With PBEsol ΔSCF on r²SCAN geometries, we obtain for Ba on Hf's site next to interstitial F in monoclinic HfO2 (P21/c) (charge -1, on the O site with 3 Hf at 2.04 to 2.14 Å, atom: O with 1 O at 1.49 Å, 3 Hf at 2.11 to 2.84 Å and 1 Ba at 2.70 Å, part of the defect) (remark: such values missed their lab check; less sure, as charge may have moved towards the hole) an O 1s core-level binding energy shift relative to the average over O sites in the perfect crystal of 1.67 eV.

With HSE06 ΔSCF on r²SCAN+rVV10 geometries, we obtain for an O atom (in C8H20HfO4; bonded to C and Hf, and to Si of the surface) of reacted Hf(OEt)4 (split into C6H15HfO3 (on O) and C2H5O (on Si)) on am-SiO₂ with a surface OH concentration of 4.1 per nm² (areal coverage of 0.34 per square nanometer) (remark: not checked against measurements; one small patch, and a learned potential made the glass; the surface is metastable, as it has a lower form; other products may be lower) a core-level O 1s binding-energy shift (relative to O bonded to C and Hf in gaseous Hf(OEt)4, a mean over 4 such atoms) of 1.72 eV.